## RuMoSi (space group Pnma)
HSE results
theoretical E$_{gap}$: 0.00 eV

## Pd$_2$ScSb (space group Immm)
r²SCAN results
volume per atom: 17.7 Å^3/atom